Computed values

Calculations on the (310) ordered Cs0.5Li0.5GaSeCl2 surface (space group No. 1) with r2SCAN meta-GGA (remark: perhaps lowered by a distortion) yield a surface formation energy of 0.2 J m⁻².

Calculations on Br2Ga2MgSe2 (space group No. 166) with r²SCAN+rVV10 yield a modulus of elasticity in shear of 16 GPa and a modulus of elasticity of 40 GPa.